{"compound": "orthorhombic Fe4CoNiSn6", "space_group": "Immm", "method": "DFT (PBEsol)", "enthalpy of mixing ΔH_mix from the Cmmm end members Fe2CoSn3 and Fe2NiSn3 [meV atom⁻¹]": -3.281, "Hill-averaged Poisson ratio": 0.276, "longitudinal wave velocity of the polycrystalline aggregate [km/s]": 5.137, "S-wave velocity of the polycrystalline material [km/s]": 2.856, "θ_D^el [K]": 369.7}